DFT results

- reaction IrCp(CO)2* + O* → Ir(CO)2* + cyclo[CH(O)CHCHCHCH]* on Ir(100): r2SCAN+rVV10//rev-vdW-DF2 (remark: the same calculation in rev-vdW-DF2 missed its lab check; an adsorbate's ring lies on the surface, and has nearly left its metal; a much lower path may exist) activation barrier with respect to the separately adsorbed reactants 1.72 eV